At the HSE06 hybrid DFT level, the In_Sn–Nb_Sn complex in rutile tin dioxide (P42/mnm, #136) (energetically preferred configuration in each charge state) (remark: the supercell may bias an open shell's anisotropy; not checked against measurements) shows a lowest of the three principal elastic dipole components, charge +1, Fermi level pinned to the VBM (positive = lattice dilation) of -2.0 eV, an intermediate principal component of the defect elastic dipole in charge state +1, Fermi energy at the valence-band maximum, positive for a defect that expands the host of 3.5 eV and an elastic dipole tensor, max. principal value (q = +1, EF at VBM, > 0 for expansion) of 9.7 eV. At the DD-r2SCAN level, the Al_Si–B_C complex in 4H-silicon carbide (energetically preferred configuration in each charge state) (remark: not checked against measurements) shows a lowest of the three principal elastic dipole components, charge +4, Fermi level pinned to the VBM (positive = lattice dilation) of -10.3 eV, an intermediate principal component of the defect elastic dipole in charge state +4, Fermi energy at the valence-band maximum, positive for a defect that expands the host of 6.4 eV and an elastic dipole tensor, max. principal value (q = +4, EF at VBM, > 0 for expansion) of 6.4 eV. At the DD-r2SCAN level, the La_Hf–Ti_Hf complex in ordered Hf0.5Zr0.5O2 (Pc, #7) (atomically ordered alloy, global-minimum geometry for each charge state q) (remark: not checked against measurements) shows a lowest of the three principal elastic dipole components, charge -1, Fermi level pinned to the VBM (positive = lattice dilation) of 11.5 eV, an intermediate principal component of the defect elastic dipole in charge state -1, Fermi energy at the valence-band maximum, positive for a defect that expands the host of 14.0 eV and an elastic dipole tensor, max. principal value (q = -1, EF at VBM, > 0 for expansion) of 23.4 eV. According to r2SCAN meta-GGA, Y on Al's site next to Zr on Al's site in alpha-Al2O3 (R-3c) (in its lowest form at each charge) (remark: not checked against measurements) has a lowest of the three principal elastic dipole components, charge +1, Fermi level pinned to the VBM (positive = lattice dilation) of 32.2 eV, an intermediate principal component of the defect elastic dipole in charge state +1, Fermi energy at the valence-band maximum, positive for a defect that expands the host of 41.0 eV and an elastic dipole tensor, max. principal value (q = +1, EF at VBM, > 0 for expansion) of 41.0 eV. At the DD-r2SCAN level, the Pt_Si–H_i complex in diamond cubic silicon (energetically preferred configuration in each charge state) shows a lowest eigenvalue of the elastic dipole tensor in charge state 0 (positive for lattice expansion) of -5.8 eV, a middle principal value of the elastic dipole tensor Pij at q = 0 (positive = expands the crystal) of 3.6 eV and a largest principal value of the elastic dipole tensor in charge state 0 (positive for lattice expansion) of 4.5 eV. At the r2SCAN meta-GGA level, Mo_i in sinoite (disilicon dinitride oxide) (ground-state configuration along the migration path) (remark: a rival form or path lies close; the supercell may bias an open shell's anisotropy; not checked against measurements) shows a lowest of the three principal elastic dipole components, charge +2, Fermi level pinned to the VBM (positive = lattice dilation) of -7.9 eV, an intermediate principal component of the defect elastic dipole in charge state +2, Fermi energy at the valence-band maximum, positive for a defect that expands the host of -2.3 eV and an elastic dipole tensor, max. principal value (q = +2, EF at VBM, > 0 for expansion) of 3.4 eV. According to HSE06 hybrid DFT, the Al_Ge–Ga_Ge complex in rutile germanium dioxide (energetically preferred configuration in each charge state) (remark: the supercell may bias an open shell's anisotropy; not checked against measurements) has a lowest eigenvalue of the elastic dipole tensor in charge state 0 (positive for lattice expansion) of -2.4 eV, a middle principal value of the elastic dipole tensor Pij at q = 0 (positive = expands the crystal) of 8.4 eV and a largest principal value of the elastic dipole tensor in charge state 0 (positive for lattice expansion) of 14.2 eV. At the DD-r2SCAN level, the Al_Zn–Al_Zn complex in zinc blende ZnS (energetically preferred configuration in each charge state) (remark: the pair may not be bound; not checked against measurements) shows a lowest of the three principal elastic dipole components, charge +2, Fermi level pinned to the VBM (positive = lattice dilation) of 3.2 eV, an intermediate principal component of the defect elastic dipole in charge state +2, Fermi energy at the valence-band maximum, positive for a defect that expands the host of 3.4 eV and an elastic dipole tensor, max. principal value (q = +2, EF at VBM, > 0 for expansion) of 3.5 eV. According to HSE06 hybrid DFT, the Li_Ga–S_N complex in wurtzite gallium nitride (energetically preferred configuration in each charge state) (remark: not checked against measurements) has a lowest of the three principal elastic dipole components, charge +1, Fermi level pinned to the VBM (positive = lattice dilation) of 10.1 eV, an intermediate principal component of the defect elastic dipole in charge state +1, Fermi energy at the valence-band maximum, positive for a defect that expands the host of 17.9 eV and an elastic dipole tensor, max. principal value (q = +1, EF at VBM, > 0 for expansion) of 19.5 eV. According to r2SCAN meta-GGA, Au_i in anatase (titanium dioxide) (ground-state configuration along the migration path) (remark: not checked against measurements) has a lowest of the three principal elastic dipole components, charge +3, Fermi level pinned to the VBM (positive = lattice dilation) of 15.5 eV, an intermediate principal component of the defect elastic dipole in charge state +3, Fermi energy at the valence-band maximum, positive for a defect that expands the host of 22.4 eV and an elastic dipole tensor, max. principal value (q = +3, EF at VBM, > 0 for expansion) of 22.4 eV. According to r2SCAN meta-GGA, the Zr_La–O_i complex in hexagonal lanthanum oxide (P-3m1, #164) (energetically preferred configuration in each charge state) (remark: not checked against measurements) has a lowest of the three principal elastic dipole components, charge -1, Fermi level pinned to the VBM (positive = lattice dilation) of 2.0 eV, an intermediate principal component of the defect elastic dipole in charge state -1, Fermi energy at the valence-band maximum, positive for a defect that expands the host of 2.0 eV and an elastic dipole tensor, max. principal value (q = -1, EF at VBM, > 0 for expansion) of 7.4 eV. According to r2SCAN meta-GGA, the P_Ge–Sb_Ge complex in diamond-cubic germanium (Fd-3m, #227) (energetically preferred configuration in each charge state) has a lowest eigenvalue of the elastic dipole tensor in charge state 0 (positive for lattice expansion) of 1.5 eV, a middle principal value of the elastic dipole tensor Pij at q = 0 (positive = expands the crystal) of 1.5 eV and a largest principal value of the elastic dipole tensor in charge state 0 (positive for lattice expansion) of 9.9 eV.